Computed values

compound & case & theory & remark & result \\
\hline
bilayer of a-Al2O3 on top of a-InGaZnO4 & O vacancy with added 2 F (charge 0; 2.4 Å into the amorphous Al2O3 from the interface; nearest its centre are F at 1.8 Å, O at 1.8 Å and Al at 1.8 Å) in a stack & PBEsol on HSE06 geometries & atoms' shifts narrowly missed their lab check; one small model of the interface & initial-state O 1s binding-energy shift caused by the defect (one atom 4.3 Å from the defect's centre) 0.06 eV; initial-state O 1s binding-energy shift caused by the defect (one atom 4.4 Å from the defect's centre) -0.13 eV; initial-state Al 2p binding-energy shift caused by the defect (one atom 4.7 Å from the defect's centre) -0.15 eV; initial-state O 1s binding-energy shift caused by the defect (one atom 5.6 Å from the defect's centre, the lower in value of 2 sorts there) -0.27 eV; initial-state O 1s binding-energy shift caused by the defect (one atom 5.6 Å from the defect's centre, the higher in value of 2 sorts there) -0.21 eV; initial-state O 1s binding-energy shift caused by the defect (one atom 5.8 Å from the defect's centre) 0.00 eV \\
(001)Si/Si4O5N2 structure & N vacancy (charge -1; 1.6 Å into the amorphous Si4O5N2 from the interface; nearest its centre are Si at 1.0 Å, Si at 1.5 Å and Si at 2.1 Å) in a stack & PBEsol on HSE06 geometries & atoms' shifts narrowly missed their lab check; one small model of the interface & initial-state O 1s binding-energy shift caused by the defect (one atom 3.3 Å from the defect's centre) -0.61 eV; initial-state Si 2p binding-energy shift caused by the defect (one atom 3.6 Å from the defect's centre) -0.84 eV; initial-state N 1s binding-energy shift caused by the defect (one atom 3.7 Å from the defect's centre) -3.26 eV \\